Relaxed structures from a DFT study of interstitial H at the Ga core of the 90° Shockley partial in GaSb (F-43m)

They can include metastable forms and reference structures, such as a clean host or a free molecule. Learned potentials proposed many of the starting structures, and made any amorphous part.

The defect in the dipole's cell (Ga288HSb288, charge -1), relaxed in r2SCAN:
577
Lattice="21.2393 -21.3152 0.0118 23.7565 21.3152 -0.032 0 0 17.3492" pbc="T T T"
Sb 22.115 -18.207 0.02
Ga 24.585 -17.303 0.019
Sb 16.964 -14.646 0.01
Sb 24.482 -14.647 0.013
Ga 19.472 -13.756 0.015
Ga 26.946 -13.709 0.007
Sb 11.872 -11.116 0.019
Sb 19.438 -11.093 0.011
Sb 26.916 -11.069 0.003
Ga 21.946 -10.208 0.009
Sb 21.981 -7.55 0.01
Sb 29.427 -7.552 -0.003
Ga 16.977 -6.664 0.003
Ga 24.487 -6.654 0.005
Ga 31.917 -6.688 0.013
Ga 9.299 -6.632 0.017
Sb 9.204 -3.964 0.023
Sb 17.109 -3.999 -0.002
Sb 24.604 -3.999 0.01
Sb 31.95 -4.049 0.006
Ga 4.146 -3.104 0.022
Ga 19.662 -3.117 0.004
Ga 27.109 -3.09 -0.005
Sb 20.022 -0.47 0.004
Sb 27.445 -0.449 -0.014
Ga 22.536 0.455 -0.007
Sb 30.426 3.041 -0.014
Sb 38.339 3.047 -0.002
Sb 22.859 3.103 0.002
Ga 33.036 3.855 0.022
Ga 25.389 4.004 0.001
Ga 40.829 4.009 -0.011
Ga 18.026 4.068 -0.001
Sb 33.085 6.565 0.005
Sb 18.073 6.696 -0.001
Sb 25.503 6.663 0.001
Ga 28.027 7.544 0.005
Ga 35.611 7.496 -0.014
Ga 20.561 7.571 -0.004
Sb 20.575 10.215 -0.003
Sb 28.061 10.208 -0.001
Ga 15.61 11.055 0.011
Ga 23.064 11.108 -0.008
Ga 30.58 11.089 0.006
Sb 15.584 13.688 0.038
Sb 23.024 13.761 -0.012
Sb 30.551 13.761 -0.006
Ga 18.055 14.581 -0.02
Ga 25.515 14.654 -0.011
Sb 25.41 17.31 -0.016
Ga 20.405 18.178 -0.015
Ga 34.453 -3.285 0.131
Sb 3.789 -0.446 0.115
Ga 8.563 0.43 0.082
Ga 1.253 0.453 0.055
Ga 15.354 0.719 0.231
Sb 34.923 -0.7 0.569
H 13.747 0.591 0.714
Ga 12.238 0.68 1.586
Sb 37.562 -0.645 1.898
Sb 13.217 -3.877 2.013
Sb 11.839 3.251 2.048
Sb 30.622 -11.085 2.145
Ga 13.165 -6.572 2.099
Ga 37.997 -3.249 2.146
Ga 15.847 -3.083 2.143
Sb 31.017 -0.473 2.099
Ga 26.227 0.464 2.143
Ga 7.018 4.064 2.131
Ga 9.403 7.607 2.101
Sb 21.657 17.283 2.149
Sb 18.381 -18.197 2.179
Ga 20.867 -17.295 2.187
Sb 20.745 -14.642 2.18
Sb 28.181 -14.614 2.159
Ga 15.643 -13.811 2.179
Ga 23.236 -13.753 2.178
Sb 15.643 -11.119 2.173
Sb 23.197 -11.098 2.174
Ga 33.124 -10.276 2.157
Ga 10.617 -10.178 2.19
Ga 18.166 -10.22 2.183
Ga 25.685 -10.196 2.175
Sb 33.113 -7.655 2.16
Sb 10.626 -7.477 2.182
Sb 18.207 -7.545 2.19
Sb 25.714 -7.546 2.172
Ga 20.735 -6.666 2.181
Ga 28.208 -6.658 2.163
Sb 5.452 -3.97 2.199
Sb 20.861 -4.003 2.192
Sb 28.301 -4.007 2.162
Ga 23.388 -3.097 2.176
Ga 30.8 -3.133 2.179
Ga 7.956 -3.023 2.235
Sb 23.693 -0.446 2.185
Ga 18.93 0.445 2.209
Ga 42.535 0.469 2.155
Sb 34.266 2.98 2.247
Sb 4.586 3.104 2.178
Sb 19.154 3.099 2.175
Sb 26.626 3.106 2.17
Ga 36.916 3.836 2.154
Ga 21.655 4.002 2.174
Ga 29.203 3.965 2.164
Ga 14.296 4.143 2.157
Sb 29.288 6.639 2.17
Sb 36.872 6.551 2.151
Sb 21.765 6.658 2.168
Sb 14.343 6.757 2.164
Ga 31.838 7.487 2.186
Ga 16.845 7.559 2.169
Ga 24.267 7.56 2.168
Sb 16.853 10.189 2.174
Sb 24.305 10.219 2.165
Sb 31.864 10.187 2.171
Ga 19.33 11.087 2.167
Ga 26.81 11.114 2.166
Sb 19.291 13.731 2.162
Sb 26.786 13.777 2.162
Ga 21.765 14.632 2.159
Ga 29.293 14.679 2.167
Ga 24.123 18.191 2.151
Sb 23.793 20.851 2.171
Ga 35.593 -6.816 2.25
Sb 35.562 -4.193 2.32
Sb 16.436 -0.467 2.283
Ga 5.081 0.462 2.27
Sb 7.674 -0.357 2.433
Ga 33.496 0.409 2.498
Sb 12.674 -0.418 3.979
Ga 12.053 -3.027 4.241
Sb 41.24 -0.467 4.246
Ga 38.663 0.433 4.179
Sb 16.961 -14.66 4.343
Sb 24.472 -14.653 4.349
Ga 19.47 -13.768 4.346
Ga 26.948 -13.76 4.343
Sb 19.441 -11.106 4.345
Sb 26.901 -11.116 4.339
Ga 14.386 -10.173 4.332
Ga 21.948 -10.218 4.343
Ga 29.382 -10.241 4.323
Sb 21.986 -7.559 4.343
Sb 29.377 -7.613 4.33
Sb 14.405 -7.476 4.309
Ga 31.878 -6.84 4.328
Ga 24.488 -6.656 4.34
Sb 31.87 -4.227 4.322
Sb 39.209 -4.063 4.343
Sb 24.607 -4.001 4.339
Ga 27.112 -3.103 4.33
Sb 27.377 -0.45 4.33
Ga 29.88 0.426 4.279
Ga 1.242 0.457 4.348
Sb 15.441 3.117 4.298
Sb 22.865 3.105 4.344
Sb 38.31 3.079 4.308
Sb 8.188 3.233 4.338
Ga 17.939 3.987 4.338
Ga 25.394 4.01 4.335
Ga 40.828 3.992 4.307
Ga 10.637 4.148 4.273
Sb 18.039 6.635 4.335
Sb 25.513 6.673 4.335
Sb 10.643 6.767 4.262
Ga 20.529 7.535 4.336
Ga 35.621 7.493 4.33
Ga 13.125 7.607 4.338
Ga 28.039 7.562 4.331
Sb 13.118 10.226 4.336
Sb 20.56 10.186 4.332
Sb 28.085 10.234 4.33
Ga 23.048 11.091 4.334
Ga 30.609 11.137 4.33
Sb 23.012 13.747 4.329
Sb 30.615 13.826 4.327
Ga 18.053 14.606 4.335
Ga 25.5 14.64 4.328
Sb 25.386 17.296 4.323
Ga 20.407 18.197 4.308
Sb 22.118 -18.205 4.356
Ga 24.591 -17.302 4.359
Sb 11.875 -11.119 4.353
Ga 16.951 -6.622 4.356
Ga 9.381 -6.516 4.361
Sb 17.042 -3.946 4.371
Sb 9.394 -3.803 4.367
Ga 4.112 -3.117 4.357
Ga 19.619 -3.094 4.356
Sb 3.753 -0.458 4.368
Sb 19.979 -0.446 4.442
Ga 15.164 0.461 4.397
Ga 22.52 0.456 4.384
Sb 30.427 3.053 4.36
Ga 33.053 3.878 4.429
Sb 33.085 6.579 4.386
Ga 15.623 11.03 4.353
Sb 15.607 13.651 4.379
Ga 34.292 -3.303 4.483
Ga 8.789 0.67 4.707
Sb 33.79 -0.706 4.949
Ga 11.053 0.666 5.748
Sb 31.188 -0.666 6.295
Sb 37.691 -0.496 6.42
Ga 42.462 0.446 6.448
Sb 11.812 3.155 6.389
Sb 18.346 -18.211 6.518
Ga 20.842 -17.314 6.522
Sb 20.73 -14.656 6.521
Sb 28.179 -14.606 6.528
Ga 15.695 -13.755 6.513
Ga 23.224 -13.768 6.52
Sb 15.669 -11.081 6.497
Sb 23.184 -11.111 6.516
Sb 30.624 -11.089 6.492
Ga 10.62 -10.18 6.523
Ga 18.189 -10.204 6.511
Ga 25.673 -10.214 6.507
Ga 33.115 -10.244 6.518
Sb 25.697 -7.566 6.51
Sb 33.106 -7.623 6.523
Sb 10.629 -7.482 6.527
Sb 18.227 -7.54 6.507
Ga 35.599 -6.809 6.547
Ga 20.752 -6.662 6.511
Ga 28.191 -6.699 6.504
Ga 13.163 -6.569 6.501
Sb 28.254 -4.057 6.506
Sb 5.425 -4.007 6.514
Sb 20.879 -4.004 6.509
Sb 13.211 -3.874 6.497
Ga 30.748 -3.264 6.479
Ga 37.954 -3.16 6.492
Ga 7.915 -3.051 6.519
Ga 23.409 -3.101 6.512
Sb 23.749 -0.453 6.529
Ga 26.259 0.473 6.518
Sb 4.583 3.117 6.519
Sb 19.126 3.089 6.515
Sb 26.618 3.118 6.511
Ga 14.294 4.024 6.481
Ga 21.639 3.988 6.509
Ga 29.174 3.997 6.502
Ga 37.03 3.97 6.518
Ga 7.024 4.076 6.534
Sb 21.757 6.649 6.506
Sb 36.944 6.644 6.497
Sb 14.325 6.668 6.489
Sb 29.279 6.664 6.507
Ga 16.821 7.517 6.504
Ga 24.262 7.546 6.504
Ga 31.817 7.54 6.523
Ga 9.414 7.595 6.454
Sb 16.85 10.151 6.512
Sb 24.3 10.205 6.501
Sb 31.855 10.221 6.507
Ga 19.325 11.069 6.5
Ga 26.806 11.094 6.5
Sb 19.295 13.715 6.494
Sb 26.773 13.756 6.495
Ga 21.761 14.645 6.493
Ga 29.278 14.648 6.492
Sb 21.653 17.302 6.487
Ga 24.123 18.207 6.49
Sb 23.786 20.867 6.48
Sb 35.565 -4.186 6.591
Ga 15.804 -3.013 6.56
Sb 7.334 -0.433 6.622
Ga 18.673 0.45 6.596
Ga 4.855 0.456 6.567
Sb 34.511 3.048 6.588
Sb 16.065 -0.35 6.743
Ga 35.237 0.465 6.796
Sb 11.056 -0.414 8.234
Sb 14.443 -7.522 8.646
Sb 39.198 -4.077 8.649
Ga 11.701 -3.01 8.562
Sb 27.557 -0.454 8.615
Ga 30.149 0.44 8.603
Ga 38.818 0.381 8.645
Sb 30.476 3.088 8.641
Ga 10.672 4.102 8.575
Sb 10.639 6.727 8.615
Sb 22.108 -18.209 8.694
Ga 24.579 -17.306 8.694
Sb 16.962 -14.652 8.688
Sb 24.478 -14.65 8.689
Ga 19.469 -13.759 8.692
Ga 26.942 -13.713 8.684
Sb 11.879 -11.106 8.695
Sb 19.439 -11.094 8.686
Sb 26.912 -11.074 8.68
Ga 14.401 -10.203 8.672
Ga 21.948 -10.208 8.685
Ga 29.401 -10.197 8.66
Sb 29.419 -7.559 8.675
Sb 21.986 -7.548 8.686
Ga 16.98 -6.651 8.678
Ga 24.495 -6.652 8.684
Ga 31.913 -6.707 8.691
Ga 9.299 -6.628 8.695
Sb 31.953 -4.067 8.684
Sb 9.206 -3.962 8.701
Sb 17.105 -3.988 8.672
Sb 24.619 -3.993 8.685
Ga 4.144 -3.103 8.696
Ga 19.659 -3.11 8.683
Ga 27.134 -3.093 8.683
Sb 20.023 -0.463 8.683
Sb 41.345 -0.469 8.656
Ga 1.235 0.45 8.712
Ga 22.546 0.452 8.684
Sb 38.33 3.036 8.676
Sb 8.258 3.114 8.668
Sb 22.86 3.101 8.68
Sb 15.515 3.237 8.679
Ga 33.077 3.916 8.704
Ga 25.389 4.003 8.683
Ga 40.821 3.998 8.669
Ga 17.995 4.059 8.679
Sb 33.094 6.606 8.674
Sb 18.066 6.689 8.679
Sb 25.503 6.662 8.678
Ga 28.028 7.54 8.682
Ga 35.628 7.51 8.668
Ga 13.122 7.576 8.654
Ga 20.551 7.57 8.673
Sb 13.117 10.201 8.663
Sb 20.573 10.216 8.673
Sb 28.062 10.205 8.675
Ga 15.617 11.024 8.675
Ga 23.061 11.111 8.667
Ga 30.579 11.091 8.683
Sb 15.599 13.646 8.69
Sb 23.021 13.765 8.663
Sb 30.551 13.762 8.67
Ga 18.05 14.597 8.653
Ga 25.513 14.656 8.664
Sb 25.407 17.312 8.657
Ga 20.399 18.188 8.657
Ga 34.453 -3.284 8.795
Sb 3.776 -0.447 8.78
Ga 8.585 0.435 8.767
Ga 14.933 0.68 9.014
Sb 34.904 -0.693 9.143
Ga 12.65 0.673 10.028
Sb 13.223 -3.863 10.683
Sb 37.503 -0.643 10.72
Sb 11.871 3.163 10.708
Sb 28.181 -14.614 10.835
Sb 15.647 -11.116 10.849
Sb 30.617 -11.085 10.825
Ga 33.111 -10.26 10.842
Ga 13.168 -6.556 10.774
Ga 28.217 -6.649 10.845
Ga 37.977 -3.248 10.835
Ga 15.851 -3.051 10.816
Sb 23.774 -0.447 10.844
Ga 26.347 0.448 10.826
Ga 42.529 0.462 10.819
Sb 19.152 3.101 10.846
Sb 26.649 3.101 10.838
Ga 36.922 3.832 10.838
Ga 21.651 4.003 10.848
Ga 7.017 4.062 10.803
Ga 14.279 4.161 10.804
Sb 36.879 6.549 10.832
Sb 29.3 6.63 10.841
Sb 21.764 6.658 10.841
Sb 14.349 6.768 10.843
Ga 9.404 7.605 10.777
Ga 16.847 7.568 10.847
Ga 24.266 7.56 10.844
Sb 24.304 10.22 10.839
Sb 31.866 10.193 10.847
Ga 19.329 11.097 10.84
Ga 26.81 11.113 10.84
Sb 19.286 13.741 10.835
Sb 26.785 13.777 10.836
Ga 21.761 14.638 10.832
Ga 29.292 14.679 10.842
Sb 21.652 17.287 10.823
Ga 24.118 18.193 10.823
Sb 23.789 20.852 10.832
Sb 18.374 -18.202 10.859
Ga 20.859 -17.297 10.863
Sb 20.744 -14.643 10.857
Ga 15.645 -13.809 10.858
Ga 23.235 -13.751 10.854
Sb 23.199 -11.096 10.851
Ga 10.621 -10.174 10.868
Ga 18.17 -10.216 10.857
Ga 25.688 -10.191 10.852
Sb 33.101 -7.637 10.855
Sb 10.631 -7.473 10.857
Sb 18.214 -7.542 10.86
Sb 25.722 -7.54 10.852
Ga 35.602 -6.871 10.884
Ga 20.743 -6.661 10.857
Sb 35.577 -4.273 10.943
Sb 5.452 -3.97 10.873
Sb 20.877 -3.998 10.861
Sb 28.324 -3.997 10.853
Ga 23.41 -3.093 10.856
Ga 30.83 -3.135 10.867
Ga 7.956 -3.022 10.912
Sb 31.091 -0.481 10.875
Sb 16.413 -0.435 10.897
Ga 18.904 0.447 10.873
Ga 5.077 0.461 10.936
Sb 34.271 3.004 10.904
Sb 4.585 3.104 10.851
Ga 29.224 3.95 10.854
Ga 31.844 7.495 10.868
Sb 16.854 10.195 10.855
Sb 7.668 -0.358 11.103
Ga 33.55 0.425 11.078
Sb 12.662 -0.376 12.559
Ga 12.07 -2.976 12.904
Ga 38.746 0.399 12.891
Sb 15.441 3.11 12.942
Ga 10.659 4.125 12.9
Sb 10.649 6.751 12.928
Sb 22.119 -18.201 13.03
Ga 24.591 -17.295 13.03
Sb 16.962 -14.664 13.021
Sb 24.479 -14.644 13.023
Ga 19.469 -13.766 13.023
Ga 26.954 -13.744 13.016
Sb 11.878 -11.121 13.029
Sb 19.444 -11.104 13.02
Sb 26.916 -11.095 13.016
Ga 14.386 -10.171 13.006
Ga 21.951 -10.213 13.02
Ga 29.396 -10.202 12.998
Sb 21.995 -7.554 13.019
Sb 29.413 -7.566 13.013
Sb 14.407 -7.473 12.98
Ga 31.903 -6.717 13.019
Ga 16.955 -6.624 13.025
Ga 24.499 -6.647 13.019
Ga 9.384 -6.507 13.034
Sb 39.211 -4.055 13.024
Sb 17.051 -3.952 13.027
Sb 24.632 -3.993 13.018
Sb 9.408 -3.794 13.037
Ga 4.11 -3.117 13.029
Ga 19.627 -3.097 13.024
Ga 27.143 -3.089 13.031
Sb 34.925 -0.695 12.989
Sb 3.753 -0.457 13.034
Sb 41.314 -0.459 12.958
Sb 27.488 -0.448 13.034
Ga 15.148 0.446 13.026
Ga 1.244 0.46 13.012
Ga 22.558 0.453 13.028
Sb 30.442 3.044 13.048
Sb 38.305 3.05 12.995
Sb 22.876 3.104 13.009
Sb 8.197 3.235 13.006
Ga 17.931 3.99 13.005
Ga 25.408 4.002 13.008
Ga 40.811 3.986 12.987
Sb 18.038 6.641 13.011
Sb 25.519 6.668 13.004
Ga 20.528 7.538 13.008
Ga 35.624 7.489 13.009
Ga 13.121 7.618 13.005
Ga 28.046 7.556 13.003
Sb 13.117 10.237 13.013
Sb 20.559 10.189 13.003
Sb 28.088 10.231 13.001
Ga 15.622 11.046 13.032
Ga 23.047 11.093 13.007
Ga 30.612 11.136 13.008
Sb 23.009 13.748 13.002
Sb 30.618 13.827 13.002
Ga 18.051 14.617 13.01
Ga 25.498 14.641 13.001
Sb 25.383 17.296 12.995
Ga 20.413 18.204 12.987
Sb 31.925 -4.089 13.055
Ga 34.394 -3.253 13.077
Sb 20.017 -0.452 13.072
Ga 33.048 3.873 13.101
Sb 33.091 6.576 13.061
Sb 15.602 13.667 13.055
Ga 30.043 0.384 13.159
Ga 8.776 0.669 13.377
Ga 11.067 0.684 14.368
Sb 37.702 -0.481 15.135
Ga 42.535 0.453 15.132
Sb 11.81 3.162 15.053
Ga 14.29 4.026 15.106
Ga 9.416 7.6 15.111
Sb 18.354 -18.21 15.193
Ga 20.846 -17.308 15.197
Sb 20.737 -14.649 15.195
Sb 28.182 -14.6 15.199
Ga 15.68 -13.768 15.185
Ga 23.231 -13.758 15.194
Sb 15.663 -11.091 15.17
Sb 23.195 -11.1 15.191
Sb 30.63 -11.081 15.16
Ga 10.619 -10.182 15.196
Ga 18.184 -10.21 15.185
Ga 25.684 -10.193 15.181
Ga 33.116 -10.221 15.188
Sb 33.112 -7.596 15.195
Sb 10.629 -7.481 15.198
Sb 18.225 -7.545 15.178
Sb 25.72 -7.542 15.187
Ga 35.601 -6.769 15.228
Ga 20.75 -6.665 15.183
Ga 13.162 -6.565 15.17
Ga 28.216 -6.647 15.182
Sb 5.424 -4.008 15.187
Sb 20.88 -4.007 15.178
Sb 28.327 -4.003 15.197
Sb 13.209 -3.868 15.16
Ga 7.917 -3.057 15.183
Ga 15.814 -3.057 15.225
Ga 23.409 -3.1 15.182
Ga 37.978 -3.133 15.18
Ga 30.793 -3.027 15.197
Sb 23.747 -0.453 15.189
Sb 31.487 -0.492 15.193
Ga 18.747 0.448 15.23
Ga 4.846 0.459 15.239
Ga 26.258 0.465 15.176
Sb 4.585 3.12 15.19
Sb 19.135 3.093 15.175
Sb 26.625 3.112 15.184
Ga 36.994 3.928 15.187
Ga 21.65 3.99 15.175
Ga 29.185 3.998 15.187
Ga 7.027 4.08 15.198
Sb 36.931 6.613 15.176
Sb 14.327 6.671 15.154
Sb 21.762 6.65 15.175
Sb 29.28 6.663 15.182
Ga 16.82 7.531 15.178
Ga 24.268 7.545 15.173
Ga 31.821 7.527 15.201
Sb 16.844 10.169 15.196
Sb 24.302 10.205 15.172
Sb 31.858 10.213 15.184
Ga 19.326 11.067 15.172
Ga 26.808 11.093 15.171
Sb 19.295 13.711 15.165
Sb 26.773 13.755 15.166
Ga 21.762 14.642 15.17
Ga 29.278 14.647 15.165
Sb 21.657 17.296 15.161
Ga 24.126 18.204 15.167
Sb 23.834 20.869 15.167
Sb 35.577 -4.147 15.254
Sb 7.323 -0.439 15.287
Sb 16.163 -0.398 15.306
Sb 34.469 2.987 15.255
Ga 35.083 0.356 15.4
Sb 11.037 -0.431 16.881
Ga 11.707 -3.028 17.241
Ga 29.997 0.385 17.164
Ga 10.65 4.118 17.22
Ga 14.394 -10.211 17.343
Ga 29.406 -10.192 17.33
Sb 14.437 -7.528 17.316
Sb 39.209 -4.098 17.32
Sb 41.408 -0.472 17.327
Ga 38.926 0.424 17.254
Sb 8.248 3.111 17.338
Sb 15.519 3.305 17.336
Sb 10.635 6.739 17.281
Ga 13.124 7.571 17.319
Sb 13.121 10.197 17.325
